DFT results

DFT (r2SCAN) run on Ti3TaMo8(001) slab (Immm), 4.8 Å film finished: mean density of states in a window of roughly ±0.2 eV centred on E_F = 1.377 states/eV per atom